At the PW91 level, TiMo5 in P4/mmm shows a density of states within about 0.4 eV of the Fermi level of 0.647 states/eV per atom.

At the DFT (PBE) level, a Cl dopant on a C site in V₂AlC MAX phase in P6₃/mmc (12.5% Cl-doped) shows a density of states within about 0.4 eV of the Fermi level of 0.618 states/eV per atom.

According to DFT (PBE), RbLaSi4 in C2221 has a density of states within about 0.4 eV of the Fermi level of 0.262 states/eV per atom.

According to GFN1-xTB (tight binding), TiMo₂TaS₈ in Pmm2 has a density of states within about 0.4 eV of the Fermi level of 0.597 states/eV per atom.

At the optB88-vdW level, a La dopant on a Ta site in TaWS₄ in P-6m2 (1 in every 4 substituted) shows a density of states within about 0.4 eV of the Fermi level of 0.262 states/eV per atom.

At the RPBE level, a Ge dopant on a Si site (next to 6 Ni, 1 Pt and 6 Si) in PtNi₃Si₄ in R3 (25% Ge-doped) shows a density of states within about 0.4 eV of the Fermi level of 0.437 states/eV per atom.

At the DFT-LDA level, Nb₂Cr₂CN in P2₁/m shows a density of states within about 0.4 eV of the Fermi level of 0.449 states/eV per atom.

At the WC level, Ti₄Nb₂C₃N₃ in Pm shows a density of states within about 0.4 eV of the Fermi level of 0.334 states/eV per atom.

According to DFT (PBE), a Ga dopant on a Si site in Si₄GeC₃ in P-43m (25% Ga-doped) has a density of states within about 0.4 eV of the Fermi level of 0.237 states/eV per atom.

At the DFT (PBEsol) level, CuHfTiSb₃ in Pmm2 shows a density of states within about 0.4 eV of the Fermi level of 0.623 states/eV per atom.

According to r2SCAN meta-GGA, an As dopant on a P site (next to 3 Ru and 6 Zr) in h-ZrRuP (16.7% As-doped) has a density of states within about 0.4 eV of the Fermi level of 0.490 states/eV per atom.

At the DFT-LDA level, Ag₃Bi in Pm-3m (remark: doubtful) shows a density of states within about 0.4 eV of the Fermi level of 0.319 states/eV per atom.